First-principles data

1. gas-phase reaction MnCp(CO)2(PMe3) → MnCp(CO)2 + PMe3: a collision-limit estimate on r2SCAN-D4//PBE0-D3(BJ) (remark: not checked against measurements; a ground state's spin is unsure) upper bound on log10(k∞/s⁻¹) at 200 °C -4.2, upper bound on log10(k∞/s⁻¹) at 300 °C 0.1, upper bound on log10(k∞/s⁻¹) at 400 °C 3.1